Calculated properties

- aqueous [MoF3(H2O)3], octahedral, quartet: B3LYP-D4/C-PCM with no outer waters O-H bond distance (most positive H) 0.972 Å, ZPE correction 207.0 kJ/mol, ligancy of Mo 6
- CaPtAs (I4₁md), DFT-r2SCAN optimised crystal structure: LAK ρ₀λ product along a (constant mean free path approximation) 19.5 ×10⁻¹⁶ Ω m², (ρ₀λ)_c, constant mean free path 48.6 ×10⁻¹⁶ Ω m², resistivity × mean free path (constant MFP, based on direction-averaged conductivity) 24.3 ×10⁻¹⁶ Ω m²
- zincblende Al₀.₇₅Sc₀.₂₅N with 4.17% Y cation substitution, zero stress, one Al₃₄Sc₁₂Y₂N₄₈ special quasirandom structure (SQS): LDA (remark: not checked against measurements) relative energy (wurtzite phase = 0) 111.0 meV per formula unit
- complex formation step Cu(HO₂)₂(H₂O)₃ + HO₂⁻ ⇄ Cu(HO₂)₃(H₂O)₂⁻ + H₂O in aqueous medium, ligand, in any protonation state: peroxide: PBE0-D3(BJ)/SMD//B3LYP-D4 with 12 explicit outer waters (remark: the same calculation in ωB97M-V/SMD missed its lab check; the method's mean absolute error on like measurements is 2.2 log units) log stability constant (log₁₀ K) at 25 °C 1.2
- RhBe (Pm-3m): PBEsol lattice constant a 2.7529 Å; vs experimental value: a = 2.739 Å (CsCl type, X-ray diffraction)
- dissociation of adsorbed CH₃N into adsorbed CH₂N and H on Ni(111): optB88-vdW//rev-vdW-DF2 (remark: not checked against measurements) ΔE_rxn (species adsorbed separately) 0.17 eV
- an interstitial O2 molecule in amorphous In-Ga oxide (In:Ga = 2:1), at a site beside a void where it rests at charge 0 as a triplet O2 molecule, with O bonded to no metal, and O bonded to no metal: DD-PBE0 (remark: a learned potential made the glass; not checked against measurements, and a related check on crystals missed; one site in one model) (0/2-) transition level below the conduction band 0.38 eV, (0/-) acceptor level below the conduction band 0.76 eV, (-/2-) double acceptor level below the conduction band 0.01 eV
- CaTiO₃ perovskite, orthorhombic Pnma film, (111) epitaxy, isotropic in-plane strain 0%: DD-PBE0 on r2SCAN+rVV10 geometries (remark: not checked against measurements; its symmetry isn't settled) calculated E_gap 3.83 eV
- amorphous organosilicate dielectric (SiCOH) averaging 0.33 methyl groups per silicon atom (simulated as Si₃₀C₁₀O₅₅H₃₀), one triplet O2 molecule: r2SCAN+rVV10 (remark: not checked against measurements; the glass is a bond-switching model; the search can miss sites where the gas takes an electron or reacts) solution energy at the most stable site (relative to the free gas, negative if bound, median of 5 cells) -0.25 eV, median solution energy over 5 cells with zero-point correction (most favourable site in each, relative to the free gas, negative if bound) -0.24 eV
- monoclinic ZrO₂, Cl substitutional on O neighboring the Zr vacancy, charge -3, on the O site with 3 Zr at 2.05 to 2.16 Å, atom: Cl with 2 Zr at 2.50 to 2.59 Å and 9 O at 2.74 to 3.15 Å, part of the defect: r2SCAN ΔSCF (remark: such values missed their lab check, which had only other elements) Cl 2p core-level binding energy shift relative to substitutional Cl on the O site in charge state +1 -1.72 eV, initial-state Cl 2p binding-energy shift with respect to the Cl_O defect with charge +1 -1.68 eV, final-state component of the Cl 2p CLS (vs. Cl_O with q = +1) -0.04 eV
- YF₂(H₂O)-OY(OH)₂(H₂O) dissolved in water, before any attack on the bond shown by the dash, its lowest tautomer has a proton moved: ωB97M-V/SMD//B3LYP-D4 bond order (Wiberg) of the Y–O linkage to the departing fragment 0.49, net atomic charge of the yttrium centre from intrinsic atomic orbitals 1.68 e, leaving-oxygen IAO charge -0.84 e, HOMO energy level (E_HOMO) -10.547 eV, E_LUMO (possibly a diffuse state) 0.451 eV
- cubic Y2O3 (Ia-3), Ni on Y's site, in its lowest form at each charge: DD-r2SCAN (remark: not checked against measurements) Ω_rel at q = 0 -13.2 Å³
- amorphous porous organosilicate (SiCOH) with a 2:3 molar ratio of methyl groups to silicon (Si₂₇C₁₈O₄₅H₅₄ structural model), reaction Si-CH3 + H2 → Si-H + CH4 of one molecule with one Si-CH3 bond, cleavage product of one typical scissile bond (1.84 Å), from attack at Si bearing 3 O and 1 C, leaving-group C attached to 3 H and 1 Si at 111°, 111° and 112° to the original bond: r2SCAN+rVV10 (remark: the glass is a bond-switching model) attacked-Si Bader charge 3.14 e, Bader charge of the molecule's attacking hydrogen -0.68 e
- O interstitial in an amorphous In-Ga mixed oxide (In:Ga = 1:1 by moles of metal), average over sites: HISS (remark: a learned potential made the glass; not checked against measurements, and a related check on crystals missed) (0/2-) transition level below the conduction band 1.33 eV, (0/2-) transition level above the valence band 2.30 eV
- elementary step SiI₃* + * → SiI₂* + I* on TaSi₂(101̄2) with Si termination: harmonic transition-state theory on RPBE//rev-vdW-DF2 (remark: the surface itself rearranges) log10 k_b (s⁻¹ per site, unit coverages) at 300 °C 9.8
- bare (110) face of molybdenum, reaction Hacac → acac* + H* (by O-H scission; Hacac = acetylacetone (enol)), 1.12 nm² supercell: rev-vdW-DF2//r2SCAN+rVV10 (remark: r2SCAN+rVV10 missed its lab check on barriers) activation energy E_a referenced to the adsorbed state 0.61 eV, transition-state energy relative to the separated reactants -1.94 eV